Computed values

- cubic NdSe(100)/tetragonal NiF$_2$(100) Schottky contact: r2SCAN+rVV10 with HSE06 band edges (remark: this method failed a lab check: a barrier's change between two metals on one substrate; 4f levels left out) electron barrier 2.18 eV, hole barrier 3.81 eV
- Au(111) on Al2SiO5(101) (andalusite structure): r2SCAN+rVV10 with HSE06 band edges electron barrier 2.81 eV
- trigonal Ta$_2$C(01-11)/fergusonite PrNbO$_4$(010) Schottky contact: r2SCAN+rVV10 with HSE06 band edges (remark: this method failed a lab check: a barrier's change between two metals on one substrate; 4f levels left out) electron barrier 0.737 eV, hole barrier 4.50 eV
- hexagonal Ru(10-10)/tetragonal Sr$_2$ZnN$_2$(110) Schottky contact: r2SCAN+rVV10 with HSE06 band edges (remark: this method failed a lab check: a barrier's change between two metals on one substrate) electron barrier -0.0441 eV, hole barrier 1.66 eV
- fcc Pd(111)/trirutile MgSb$_2$O$_6$(100) Schottky contact, fit 2: r2SCAN+rVV10 with HSE06 band edges (remark: this method failed a lab check: a barrier's change between two metals on one substrate) electron barrier 0.645 eV, hole barrier 2.63 eV
- orthorhombic Pd$_7$Se$_4$(010)/monoclinic HfS$_3$(001) Schottky contact: r2SCAN+rVV10 with HSE06 band edges (remark: this method failed a lab check: a barrier's change between two metals on one substrate) electron barrier 0.575 eV, hole barrier 1.36 eV
- cubic PdCu$_3$(100)/hexagonal AlN(11-20) Schottky contact: r2SCAN+rVV10 with HSE06 band edges (remark: this method failed a lab check: a barrier's change between two metals on one substrate) electron barrier 3.01 eV, hole barrier 2.63 eV
- α-V$_3$S(110)/cubic InSb(110) Schottky contact: r2SCAN+rVV10 with HSE06 band edges (remark: this method failed a lab check: a barrier's change between two metals on one substrate) electron barrier -0.154 eV, hole barrier 0.242 eV